Ga/Ta-substituted BaTiO$_3$ in the perovskite structure (1 Ti-site Ga and 1 Ti-site Ta per 8 f.u.), lowest arrangement found, stress-free, space group Cm, pseudocubic axes a ≤ b ≤ c; r²SCAN+rVV10 (remark: this method missed its lab check; the cell is polar, so this may be a frozen ferroelectric's response); soft-mode frequency along a: 146 cm-1; soft-mode frequency along b: 146 cm-1; soft-mode frequency along c: 177 cm-1; soft-mode share of the ionic permittivity along a: 0.12; soft-mode share of the ionic permittivity along b: 0.12; soft-mode share of the ionic permittivity along c: 0.19